First-principles data

[AM05] orthorhombic FeCoB (Fmmm): electronic density of states near the Fermi level (within about 0.4 eV) = 0.838 states/eV per atom, degree of spin polarisation around EF = -31.63 %, highest spin magnetic moment among all atomic sites = 1.907 μB
[rev-vdW-DF2] hexagonal WZrSb₂Cl₂ (P6̄m2), Se dopant on a Cl site, 25% Se substitution: electronic density of states near the Fermi level (within about 0.4 eV) = 0.615 states/eV per atom
[r2SCAN] hexagonal Nb₃S₄ (P6₃/m), neutral Nb vacancy, 28-site supercell: electronic density of states near the Fermi level (within about 0.4 eV) = 0.418 states/eV per atom
[r2SCAN] rhombohedral TiTa₃NbC₅ (R3m): electronic density of states near the Fermi level (within about 0.4 eV) = 0.294 states/eV per atom
[r2SCAN] C14 ScRu₂: electronic density of states near the Fermi level (within about 0.4 eV) = 0.965 states/eV per atom
[PBE+D4] LiAg2 (P-3m1): electronic density of states near the Fermi level (within about 0.4 eV) = 0.276 states/eV per atom
[r2SCAN] 3R-CaSi2 (R-3m), Ga substituting for Si, 1 in 32: electronic density of states near the Fermi level (within about 0.4 eV) = 0.142 states/eV per atom
[vdW-DF-C09] Hf3ZrC4 (Cmmm), neutral Zr vacancy, 32-atom cell: electronic density of states near the Fermi level (within about 0.4 eV) = 0.271 states/eV per atom
[PBE+D3(BJ)] monoclinic TaSnS₂Se₂ (Pm), As dopant on a S site (next to 2 Sn and 1 Ta), 1/8 substitution: electronic density of states near the Fermi level (within about 0.4 eV) = 0.298 states/eV per atom
[r2SCAN] antifluorite Rh₂As, Sb dopant on an As site, 25% Sb substitution: electronic density of states near the Fermi level (within about 0.4 eV) = 0.390 states/eV per atom
[vdW-DF-C09] MoAlB (C2/c): electronic density of states near the Fermi level (within about 0.4 eV) = 0.229 states/eV per atom
[SCAN] beta-TiBr₃: electronic density of states near the Fermi level (within about 0.4 eV) = 0.410 states/eV per atom, degree of spin polarisation around EF = 31.09 %, highest spin magnetic moment among all atomic sites = 0.103 μB